Computed values

Zr2NiCu in P21/m, (010) surface, 4.1 Å film by HSE06 (remark: doubtful: it includes the strain energy of another functional's geometry) → surface energy 1.79 J/m2